Calculated properties

Within vdW-DF2, MeCHO adsorbed on TiN(111), with a full layer of O in the places of the next N (molecularly adsorbed at 1.08 per nm²) (remark: an idealized termination; a bond of the surface opens) is found to have a closest bonding distance of adsorbate O to surface Ti of 1.98 Å.